Computed values

Formula  Symmetry  System  Method  Remark  Result
Cr2ZnC  R-3m  -  PBEsol  -  volume 10.8 Å³ per atom
CmS2  P21/m  +1.6% uniaxial strain along [001], other dimensions held  MS1  -  largest spin moment on one atom 6.749 μB
ordered ZnSn0.5Si0.5O3  R3, no. 146  -  SevenNet-0 (machine-learned potential)  -  bulk modulus 200 GPa
Zr4S5Te3  Pm  -  HSE06+D3(BJ)  doubtful: it includes the strain energy of another functional's geometry  formation energy -1.51 eV per atom
PbPd5Re  P4/mmm, no. 123  -  r2SCAN  -  density 12.71 g/cm³; mean distance to the nearest neighbour 2.747 Å; lattice constant c 8.033 Å; mean distance from the Pb site to its 8 nearest neighbours 2.858 Å
Mg2S4Sn  I-42m, no. 121  +3.6% biaxial strain in the (100) plane, other dimensions held  LDA  -  energy relative to the unstrained cell 12.41 meV/atom; mean in-plane stress, positive in tension 2.146 GPa
Al5Cu2Ni2Rh  P4mm, no. 99  +1% biaxial strain in the (001) plane, other dimensions held  OFR2  -  calculated band gap 0.00 eV
K3MgP2Rb  R3m, no. 160  -  PET-MAD-S 1.6 (machine-learned potential)  -  lowest optical phonon at the zone centre (negative if imaginary) 45.52 cm⁻¹